formula & system & method & remark & result \\
\hline
(101)-oriented alpha-cristobalite SiO$_2$ with 4.9 Q3 Si-OH surface sites per nm² & band of the bend of OH bonded to Si (mixed with the motion of the slab's own bonds; the higher in wavenumber of 2 such; one mode per cell) at the reacting site before the step O-H* + Si(nPr)Cl3 → O-Si(nPr)Cl2* + HCl, 1.6 nm² cell & DFT (PBEsol) & not checked against measurements & infrared intensity (per cell, field normal to the surface) 13 km/mol \\
β-Si3N4(0001) with 6.0 NH2 and 6.0 NH per nm² & band of the Si-N stretch of NH2 bonded to Si (mixed with the motion of the slab's own bonds; one mode per cell) at the reacting site after the step N-H* + HfCp(NMe2)3 → N-Hf(C5H5)(NMe2)2* + HNMe2, 1.5 nm² cell & rev-vdW-DF2 & not checked against measurements; the product may have lower forms & infrared intensity (per cell, field normal to the surface) 0.0 km/mol \\
AlN(10-10), with one NH2 on each top Al and one H on each top N & band of the N-H stretch of weakly hydrogen-bonded NH bonded to three Al (2 modes per cell) at the reacting site before the step N-H* + SiMe3(NMe2) → N-SiMe3* + HNMe2, 0.9 nm² cell & DFT (PBEsol) & not checked against measurements; rough, from few k-points & infrared intensity (per cell, summed over both in-plane directions) 570 km/mol \\
otherwise H-covered Si(111) & band of the Si-Si stretch of SiH bonded to two Cl and Si (mixed with the motion of the slab's own bonds; symmetric Si-Cl stretch of Cl bonded to Si; one mode per cell) at the reacting site after the step SiH2Cl2(g) → SiHCl2* + H* (at two neighbouring top atoms (bare Si and bare Si)), 1.2 nm² cell & r2SCAN+rVV10 & not checked against measurements; this method's intensities are noisy on Si and Ge, and weak ones by twofold or more; the product may have lower forms; less sure, as it couples to atoms that were held & infrared intensity (per cell, field normal to the surface) 2.0 km/mol \\
hydroxylated monoclinic HfO2(-111), with 2.3 terminal OH and 2.3 bridging OH per nm² & band of the scissor of CH2 bonded to C and S (one mode per cell) at the reacting site after the step OH* + EtSH → SEt* + H2O, 1.3 nm² cell & DFT (PBEsol) & not checked against measurements; the product may have lower forms & infrared intensity (per cell, field normal to the surface) 0.1 km/mol \\
Ge(100)-(2×1) with the dangling bond of each dimer atom saturated by H & band of the antisymmetric deformation of CH3 bonded to N (4 modes per cell) at the reacting site after the step Ge-H* + SiMe3(NMe2) → Ge-NMe2* + SiHMe3, 1.3 nm² cell & DFT (PBEsol) & not checked against measurements; the product may have lower forms; rough, from few k-points & infrared intensity (per cell, summed over both in-plane directions) 85 km/mol \\
amorphous Al2O3 with 7.2 OH per nm² & band of the antisymmetric Si-C stretch of CH3 bonded to Si (mixed with the rock of CH3 bonded to Si; 2 modes per cell) at the reacting site after the step O-H* + SiMe3(NMe2) → O-SiMe3* + HNMe2, 1.1 nm² cell & DFT (PBEsol) & not checked against measurements; one small patch, and a learned potential made the glass; the product may have lower forms & infrared intensity (per cell, field normal to the surface) 0.4 km/mol \\
bare Cu(111) & band of the skeletal bend at CH bonded to two C (mixed with the skeletal bend at C bonded to two C and N; the 3rd highest in wavenumber of 5 such; one mode per cell) at the reacting site after the step aniline → NHPh* + H* (aniline dissociates at a bond to H), 0.9 nm² cell & r2SCAN+rVV10 & not checked against measurements; the product may have lower forms & infrared intensity (per cell, field normal to the surface) 1.1 km/mol \\
clean Si0.75Ge0.25(001)-2×1 & band of the rock of SiH2 bonded to two Si (mixed with the wag of H bonded to two Si; motion of the slab's own bonds; the higher in wavenumber of 2 such; one mode per cell) at the reacting site after the step Si2H6(g) → Si2H5* + H* (at the two atoms of one dimer (bare Si and bare Si)), 2.4 nm² cell & rev-vdW-DF2 & not checked against measurements; the product may have lower forms & infrared intensity (per cell, field normal to the surface) 2.5 km/mol \\
bare Ru(0001) & band of the Mo-O stretch of O bonded to Mo and Ru (one mode per cell) at the reacting site after the step MoOCl4 → MoOCl3* + Cl*, 1.0 nm² cell & DFT (PBEsol) & not checked against measurements; the product may have lower forms & infrared intensity (per cell, field normal to the surface) 5.2 km/mol \\
clean GaN(0001)-2×2 with Ga adatoms & band of the bend of OH bonded to Ga (one mode per cell) at the reacting site after the step H2O(g) → OH* + H* (at an adatom and the nearest rest atom (bare Ga and bare Ga)), 1.0 nm² cell & rev-vdW-DF2 & not checked against measurements; the product may have lower forms & infrared intensity (per cell, field normal to the surface) 24 km/mol \\